{"compound": "rhombohedral GaAl", "space_group": "No. 166", "system": "+4.5% shear strain between [1-100] and [0001]", "method": "PBE", "remark": "doubtful", "minimum distance from Al to its nearest neighbors [Å]": 2.899}
{"compound": "rock-salt SnSb", "space_group": "Fm-3m", "system": "+1.6% biaxial strain in the (001) plane", "method": "SevenNet-l3i5 (machine-learned potential)", "lowest zone-center optical phonon frequency (negative if imaginary) [cm⁻¹]": -63.60}
{"compound": "rhombohedral K₂TaNbO₆", "space_group": "No. 160", "method": "revPBE", "me* [mₑ]": 0.48}
{"compound": "MnGe2", "space_group": "I4/mcm", "method": "revPBE", "near-Fermi-level density of states (DOS, window half-width ≈ 0.2 eV) [states/eV per atom]": 0.542, "spin polarization near EF [%]": -14.91, "max. atomic spin moment ms [μB]": 1.759}
{"compound": "tetragonal Ni₃Cu", "space_group": "No. 139", "method": "PBE", "V/N [Å^3/atom]": 11.1}
{"compound": "cubic ThFe₂", "space_group": "No. 227", "method": "PET-OMat-S (machine-learned potential)", "G_Hill [GPa]": 13.08, "isotropic Young's modulus in the Voigt–Reuss–Hill (VRH) scheme [GPa]": 36.91, "elastic modulus C11 [GPa]": 81.95, "elastic modulus C12 [GPa]": 62.64, "elastic modulus C44 [GPa]": 16.03, "ν_VRH": 0.411}
{"compound": "cubic ScPb₂SbO₆", "space_group": "No. 225", "method": "PBE", "G_Hill [GPa]": 68.09, "isotropic Young's modulus in the Voigt–Reuss–Hill (VRH) scheme [GPa]": 175.6, "elastic modulus C11 [GPa]": 244.9, "elastic modulus C12 [GPa]": 86.05, "elastic modulus C44 [GPa]": 61.43}
{"compound": "cubic Sn₃SiC₄", "space_group": "No. 215", "system": "+1% biaxial strain in the (001) plane", "method": "PW91", "calculated energy gap [eV]": 1.59}